At the a mean-field microkinetic model on r2SCAN+rVV10//rev-vdW-DF2 (worse than guessing on published processes) level, RuAl growth by thermal ALD on aluminum-terminated RuAl(100) from Ru(CO)5, then the aluminum precursor Al(N(CH3)2)3 and finally H2 (doses: 10 Pa for 2 s then 100 Pa for 10 s then 100 Pa for 10 s, with 5 s purges) (remark: this model missed its lab check; growth from the precursor alone may be false; the model has no sink for the precursor's carbon, so any that stays limits growth; no growth of RuAl, with solid Al2O3 favoured; that may be false, as this functional puts deposition too far uphill; the co-reactant alone keeps depositing its own metal) shows a net number of Al atoms deposited per unit area per cycle at 300 °C of 0.00 atoms/nm² and a net number of Ru atoms deposited per unit area per cycle at 300 °C of 0.00 atoms/nm².
At the a mean-field microkinetic model on RPBE//rev-vdW-DF2 (worse than guessing on published processes) level, thermal ALD of RhAl on Al/Rh-terminated RhAl(110) from Rh(acac)3, then Al(N(CH3)2)3, then H2 (doses: 10 Pa for 2 s then 100 Pa for 10 s then 100 Pa for 10 s, with 5 s purges, acac: acetylacetonate) (remark: this model missed its lab check; the model has no sink for the precursor's carbon, so any that stays limits growth; no growth of RhAl; that may be false, as this functional puts deposition too far uphill) shows a net number of Al atoms deposited per unit area per cycle at 100 °C of 0.00 atoms/nm² and a net number of Rh atoms deposited per unit area per cycle at 100 °C of 0.00 atoms/nm².
At the a mean-field microkinetic model on RPBE//rev-vdW-DF2 (worse than guessing on published processes) level, the thermal ALD cycle CoH(PF3)4 → purge → AlH(CH3)2 → purge for CoAl on the Al/Co-terminated (110) surface of CoAl (doses: 10 Pa for 2 s then 100 Pa for 10 s, with 5 s purges) (remark: this model missed its lab check; growth from the precursor alone may be false; no growth of CoAl, with solid C favoured; that may be false, as this functional puts deposition too far uphill) shows a net number of Al atoms deposited per unit area per cycle at 100 °C of 0.00 atoms/nm², a net number of Co atoms deposited per unit area per cycle at 100 °C of 0.00 atoms/nm², a net number of Al atoms deposited per unit area per cycle at 200 °C of 0.00 atoms/nm², a net number of Co atoms deposited per unit area per cycle at 200 °C of 0.00 atoms/nm², a net number of Al atoms deposited per unit area per cycle at 300 °C of 0.00 atoms/nm² and a net number of Co atoms deposited per unit area per cycle at 300 °C of 0.00 atoms/nm².
According to a mean-field microkinetic model on r2SCAN+rVV10//rev-vdW-DF2 (worse than guessing on published processes), the Al-terminated TiAl(110) surface (γ phase) exposed in turn to Ti(CH3)Cl3, AlI3 and H2 during thermal ALD of TiAl (doses: 10 Pa for 2 s then 100 Pa for 10 s then 100 Pa for 10 s, with 5 s purges) (remark: this model missed its lab check; growth from the precursor alone may be false; the model has no sink for the precursor's carbon, so any that stays limits growth; saturation is unsure, as dense layers rebuild the surface; the slab's lower magnetic state isn't used; no growth of TiAl, with solid TiC favoured; that may be false, as this functional puts deposition too far uphill; the precursor alone deposits more if its residues can form a compound) has a net number of Al atoms deposited per unit area per cycle at 300 °C of -0.048 atoms/nm² and a net number of Ti atoms deposited per unit area per cycle at 300 °C of -0.049 atoms/nm².
At the a mean-field microkinetic model on optB88-vdW//rev-vdW-DF2 (worse than guessing on published processes) level, thermal ALD of CuAl2 on Al-terminated θ-CuAl2(001) from [CuCl]3, then AlH3(N(CH3)3) (doses: 10 Pa for 2 s then 100 Pa for 10 s, with 5 s purges) (remark: this model missed its lab check; growth from the precursor alone may be false; some by-products' volatility is assumed; saturation is unsure, as dense layers rebuild the surface; unlimited, CVD-like growth from an endless supply of gas, off the film's composition; the amount may depend on the film's assumed reach) shows a net number of Al atoms deposited per unit area per cycle at 400 °C of 11000 atoms/nm² and a net number of Cu atoms deposited per unit area per cycle at 400 °C of 90 atoms/nm².
At the a mean-field microkinetic model on r2SCAN+rVV10//rev-vdW-DF2 (worse than guessing on published processes) level, three-step thermal ALD of Al3Ti with TiF4, Al(CH3)3 and H2 pulses, in that order, on Al-terminated Al3Ti(110) (doses: 10 Pa for 2 s then 100 Pa for 10 s then 100 Pa for 10 s, with 5 s purges) (remark: this model missed its lab check; saturation is unsure, as dense layers rebuild the surface; the cycles deposit an excess of the co-reactant's metal, off the film's composition, with solid C favoured; the amount may depend on the film's assumed reach; the co-reactant alone keeps depositing its own metal; the outcome rests on a by-product's vapour pressure, which is very unsure) shows a net number of Al atoms deposited per unit area per cycle at 400 °C of 43 atoms/nm² and a net number of Ti atoms deposited per unit area per cycle at 400 °C of 3.7 atoms/nm².
At the a mean-field microkinetic model on optB88-vdW//rev-vdW-DF2 (worse than guessing on published processes) level, thermal ALD of NiAl on Al/Ni-terminated NiAl(110) from NiCp(NO), then AlH(CH3)2 (doses: 10 Pa for 2 s then 100 Pa for 10 s, with 5 s purges) (remark: this model missed its lab check; the model has no sink for the precursor's carbon, so any that stays limits growth; saturation is unsure, as dense layers rebuild the surface; the cycles deposit an excess of the co-reactant's metal, with solid AlN favoured; the co-reactant alone keeps depositing its own metal) shows a net number of Al atoms deposited per unit area per cycle at 300 °C of 8.8 atoms/nm² and a net number of Ni atoms deposited per unit area per cycle at 300 °C of 0.064 atoms/nm².